* W2Si3As3SeS3 (space group P-6), (10-13) surface: r2SCAN+D4 (remark: may be polar) surface energy per unit area 0.92 J/m2
* Tl4PbBi3 (space group P4/mmm): r²SCAN calculated band gap 0.00 eV
* Zr2Se3 (space group R-3c): r²SCAN bulk modulus B 79 GPa
* Cs8SnSb4 (space group Fd-3m), temperature: 300: Boltzmann equation in PET-MAD, on a structure that the potential relaxed and DFT didn't orientationally averaged κph at T = 300 K from the BTE with MLIP force constants 0.38 W/(m K), κL along the highest-κL direction (BTE, MLIP, 300 K) 0.38 W/(m K), Boltzmann-transport lattice thermal conductivity κl along the poorest-conducting direction at 300 K from a machine-learned force field 0.38 W/(m K), max-to-min anisotropy ratio of the phonon thermal conductivity at 300 K from BTE calculations with a machine-learned force field 1.00, average isotopically pure lattice thermal conductivity at 300 K (BTE, machine-learning potential) 0.38 W/(m K), MLIP-predicted mean relative line width of the phonon modes at 300 K from the Peierls-Boltzmann equation 4.40 %
* RbY4BiTe4 (space group R3m): GGA-PBEsol electron-phonon resistivity ρe-ph at 300 K in the lowest-resistivity direction (SOC included) 40.44 uOhm cm, electrical resistivity anisotropy ratio (max/min) including spin-orbit coupling 57.36, ρph(77 K) from Ziman's formula (SOC included) 11.97 uOhm cm, temperature coefficient of the phonon-limited resistivity at 300 K with spin-orbit coupling 0.347 % per K, Drude relaxation time at 300 K with spin-orbit coupling 9.3 fs, Drude plasma frequency ωp from PBEsol with SOC 2.96 eV
* Hf3InN (space group Cmcm): r²SCAN crystallographic density Dx 12.47 g/cc, energy above the lowest-energy combination of other phases -32 meV per atom, atomisation energy per atom 6.22 eV atom⁻¹, Fermi-level density of states 0.41 per eV per atom
* K3Ge (space group P1): r²SCAN bulk modulus B 4 GPa
* LiZrNiIn (space group F-43m): r²SCAN volume 15.7 Å3/atom
* Cu2ZnTi2Ta2O12 (space group Pnnn): r2SCAN+U formation energy from the elements -2.56 eV atom⁻¹
* MgGe2Sb2Se2 (space group R-3m): r2SCAN+rVV10 total magnetic moment per atom 0.00 μB per atom
* Pt2TiO6 (space group P42/mnm): r2SCAN+U, Reuss's bound at 300 K r2SCAN+U Reuss bulk modulus BR at 300 K 245.7 GPa
* y-yttrium disilicate: r²SCAN maximum directional lattice thermal conductivity at 300 K from the Boltzmann transport equation with r2SCAN 8.05 W/(m K)
* Mo2Zn3Ga (space group P63/mmc), (10-13) surface: r²SCAN surface energy per unit area 1.82 J/m2
* rhombohedral LaFeO3 (space group R-3c): HSE HSE06 birefringence at 193 nm 0.001, HSE06 refractive index at 193 nm 1.95
* LiLa3Y3Al3Se14 (space group P3): evGW0 from r2SCAN evGW0 direct band gap 4.01 eV
* BaTi5N6 (space group P4/nmm): r2SCAN, for the best-conducting or the mean polarisation (remark: above a zero of ε1 at 2.09 eV that is too damped to count) lowest plasmon energy for the most conductive or the average polarisation 12.47 eV
* Na7BiMg2HgTeO12 (space group C2): r²SCAN volume 12.0 Å3/atom
* magnesium orthogermanate (space group Fd-3m): G₀W₀@r2SCAN min. Eg^dir (G0W0, r2SCAN start) 6.57 eV, difference between the direct and fundamental band gaps (G0W0 from r2SCAN) 0.00 eV; vs measured: Mg2GeO4 (spinel, Fd-3m): optical gap = 5.1 eV (film, spectroscopic ellipsometry)
* LiZnGe (space group P-6m2): r²SCAN formation energy from the elements -0.28 eV atom⁻¹
* MgScTe2 (space group Pmma): r²SCAN shear modulus of elasticity 29 GPa, elastic modulus 74 GPa
* Ca2TeBr2 (space group R3m), gap: G0W0, wavelength: 193, period: 100, width: 30, height: 150: Meep, on r2SCAN with the gap of G₀W₀@r2SCAN wire-grid extinction ratio (ER) at λ = 193 nm 22.9 dB, wire-grid polarizer transmittance at 193 nm 31 %
* AuAlTe2 (space group I-42d), temperature: 600, bands: hse06, carriers: electrons, doping: 19: perturbation theory (r2SCAN) high-frequency dielectric constant ε∞ used in the AMSET calculation 10.4
* ScSiSe3 (space group P-31m): r2SCAN+rVV10 formation energy from the elements -1.21 eV atom⁻¹
* ZnNiPt2O6 (space group Cmmm): r2SCAN+U volume 10.6 Å3/atom
* LiCuMn5Te8 (space group P3m1): r²SCAN (remark: the magnetic order is undecided) max. atomic moment 4.35 μ_B, saturation magnetization 0.63 T, abs((N_↑ − N_↓)/(N_↑ + N_↓)) at EF 97 %, energetic preference for ferromagnetism over the lowest-lying alternative ordering 0.0 meV per magnetic atom
* graftonite Fe3(PO4)2 (space group P21/c): r2SCAN+U (remark: without LO-TO splitting) ω_max(Γ) 1147 1/cm
* Ag6Al7O12 (space group C2/m): r²SCAN bulk modulus B 156 GPa
* RhIr2V3O12 (space group Imm2), temperature: 300, grain: 50, mass of: Rh, mass: 192.2: Boltzmann equation in r2SCAN+U, with Rh's mass set to 192.2 mean relative phonon linewidth at 300 K (BTE, r2SCAN+U, one element's mass changed) 0.73 %, τ_4ph⁻¹/τ_tot⁻¹ of heat-carrying modes (300 K, BTE, r²SCAN+U, modified mass for one element) 3.3 %, mean free path Λ50 at which the normalised cumulative κ_lat reaches 0.5 (r²SCAN+U BTE, one element's mass modified, T = 300 K) 220.4 nm
* InGaSe3 (space group C2/m): r2SCAN+rVV10 formation energy from the elements -0.64 eV atom⁻¹
* rubidium niobate (space group Cm): r²SCAN formation energy from the elements -2.70 eV atom⁻¹
* Hg2Re3O12 (space group P-3): r²SCAN volume 22.5 Å3/atom
* HfSiAs (space group P4/nmm): phonons alone in r2SCAN, at 300 K electron mean free path λ at 300 K (r2SCAN) 9.2 nm